Computed values

According to ωB97M-V//ωB97X-D3(BJ), Cl⁻ production by DEA to gas-phase ZrCl3I with ZrCl2I as the neutral fragment (remark: not checked against measurements) has a thermochemical onset at 0 K of 1.25 eV.

At the PBE0-D3(BJ)//ωB97X-D3(BJ) level, the gas-phase DI channel e⁻ + SiCl3(NSi2H6) → 2e⁻ + SiCl2(NSi2H6)⁺ + Cl (remark: not checked against measurements) shows a thermochemical onset at 0 K of 11.63 eV.

At the ωB97M-V//ωB97X-D3(BJ) level, the gas-phase dissociative electron attachment e⁻ + GeH(OH)3 → GeH(OH)2⁻ + OH (remark: not checked against measurements) shows a thermochemical onset at 0 K of 2.51 eV.

According to PBE0-D3(BJ)//ωB97X-D3(BJ), the gas-phase dissociative electron attachment e⁻ + PhPO3H2 → Ph + PO(OH)2⁻ (parent molecule: phenylphosphonic acid) (remark: not checked against measurements) has a thermochemical onset at 0 K of 2.00 eV.

According to ωB97M-V//ωB97X-D3(BJ), the gas-phase dissociative ionization e⁻ + Co(CO)(NO) → Co(CO)⁺ + NO + 2 e⁻ (remark: not checked against measurements; unsure, as CCSD(T) disagrees; spin-contaminated) has a thermochemical onset at 0 K of 8.50 eV.

According to PBE0-D3(BJ)//ωB97X-D3(BJ), the gas-phase ion-pair formation e⁻ + AlCl3(NMe3) → AlCl2(NMe3)⁺ + Cl⁻ + e⁻ (remark: not checked against measurements) has a thermochemical onset at 0 K of 7.62 eV.

At the PBE0-D3(BJ)//ωB97X-D3(BJ) level, the gas-phase dissociative electron attachment e⁻ + C2H5 → CH3CH + H⁻ (parent molecule: ethyl radical) (remark: not checked against measurements; a ground state's spin is unsure) shows a thermochemical onset at 0 K of 3.90 eV.

At the PBE0-D3(BJ)//ωB97X-D3(BJ) level, the gas-phase dissociative electron attachment e⁻ + SnMe3(iPr) → SnMe2(iPr) + CH3⁻ (remark: not checked against measurements) shows a thermochemical onset at 0 K of 2.95 eV.

According to ωB97M-V//ωB97X-D3(BJ), the gas-phase dissociative electron attachment e⁻ + RuCpEt → RuEt + Cp⁻ (remark: not checked against measurements; a species has a lower, rearranged form) has a thermochemical onset at 0 K of 2.44 eV.

According to B2GP-PLYP-D3(BJ)//ωB97X-D3(BJ), the SH⁺ + V(SH)3 + 2e⁻ fragmentation channel of gas-phase V(SH)4 under electron impact (remark: not checked against measurements) has a thermochemical onset at 0 K of 13.36 eV.

According to r2SCAN-D4//ωB97X-D3(BJ), the gas-phase dissociative electron attachment e⁻ + Mo(O)Et → MoO⁻ + C2H5 (remark: not checked against measurements; a ground state's spin is unsure) has a thermochemical onset at 0 K of 1.68 eV.

At the B2GP-PLYP-D3(BJ)//ωB97X-D3(BJ) level, the gas-phase dissociative ionization e⁻ + Pd(allyl)(NH2) → Pd(allyl)⁺ + NH2 + 2 e⁻ (remark: not checked against measurements) shows a thermochemical onset at 0 K of 9.27 eV.